DFT results

AlGa2As3 (space group P3m1) | r2SCAN meta-GGA | transverse speed of sound in a polycrystal: 3.132 km/s | elastic Debye temperature: 364.6 K